orthorhombic yttrium scandium indium nitride (Y2ScInN4) (Cmmm, no. 65) (under 5 GPa) was studied in HSE06, where its theoretical band gap equals 1.9 eV.
Within PBEsol, monoclinic Rb2CsKAg4S4 (C2/m, no. 12) (biaxially strained by +2% in the (100) plane, cell otherwise fixed) is found to have a theoretical band gap of 0.3 eV.
hexagonal La-Ag-Pb compound LaAgPb (P63mc, no. 186) was studied in rev-vdW-DF2, where its formation energy equals -0.5 eV per atom.
tetragonal Ti-Nb-Mo-Ga compound Ti3NbMoGa3 (P4mm, no. 99) was studied in HSE06, where its formation energy equals -0.3 eV per atom.
Within SevenNet-0 (machine-learned potential), KZrAsO5 (C2/c) is found to have a volume of 15 Å³ per atom.
tetragonal Pd-Ni compound Pd5Ni (P4/mmm, no. 123) was studied in PET-OMat-S (machine-learned potential), where its elastic constant C44 equals 78.65 GPa, its Poisson's ratio (Hill average) equals 0.362, its longitudinal speed of sound in a polycrystal equals 4.528 km/s, its transverse speed of sound in a polycrystal equals 2.103 km/s and its elastic Debye temperature equals 288.5 K.
Within r2SCAN, TaTi3C2N2 (P3m1) (on the lattice of TaMo3C2N2) is found to have a density of states within about 0.2 eV of the Fermi level of 0.492 states/eV per atom.
monoclinic iridium(III) bromide (IrBr3) (C2/m, no. 12) was studied in rVV10, where its theoretical smallest direct gap equals 1.339 eV.
Within PBEsol, tetragonal cesium silver iodide (Cs3Ag2I) (P4/mmm, no. 123) (remark: without LO-TO splitting) is found to have a highest zone-center phonon of 73 cm⁻¹.
tetragonal Hf-Ni-Al compound HfNi5Al4 (P4/mmm, no. 123) was studied in MACE-MPA-0 (machine-learned potential), where its shear modulus (Hill average) equals 66.28 GPa, its Young's modulus (Hill average) equals 175.0 GPa, its elastic constant C11 equals 203.8 GPa, its elastic constant C12 equals 139.2 GPa, its elastic constant C13 equals 135.7 GPa and its elastic constant C33 equals 232.7 GPa.
Within HSE06, trigonal Mo-Ir-Ru-Al compound Mo3IrRuAl3 (P3m1, no. 156) (remark: doubtful: it includes the strain energy of another functional's geometry) is found to have a formation energy of -0.4 eV per atom.
tetragonal diindium pentatelluride (In2Te5) (I4/m, no. 87) was studied in revM06, where its theoretical band gap equals 3.1 eV.